Within DD-RSH-CAM, C at the Se position (CSe) in ordered Mg₀.₂₅Zn₀.₇₅Se (space group P4̄3m, No. 215) (an ordered alloy) is found to have a shortest C–Zn separation, defect charge -2 of 1.95 Å and a carbon displacement from the lattice site in the -2 charge state of 0.08 Å.